Calculated properties

crystal	space group	theory	remark	result
Cs2AgAuTiS4	C222	r2SCAN	-	static dielectric constant 9
PdO2F2	P-1	r2SCAN+rVV10	doubtful	lattice constant a 4.662 Å